Calculations on Mg2SnGe2O8 in C2/m with r²SCAN (remark: doubtful: the cell and its end members may not have kept one structure) yield a Mg₂Ge₃O₈–Mg₂Sn₃O₈ mixing energy (C2/m endmembers as reference) of 22.20 meV per atom.
Calculations on InAuPd₂ in P4/mmm with MACE-MPA-0 (machine-learned potential) yield a K_0 of 133 GPa.